Calculated properties

| Formula | Space group | Theory | Remark | Energy of mixing ΔE_mix (reference states: ScIBr and LaIBr, both in space group P21/m) [meV atom⁻¹] |
|---|---|---|---|---|
| Sc3LaI4Br4 | #8 | HSE06+D3(BJ) | doubtful: the cell and its end members may not have kept one structure | 20.53 |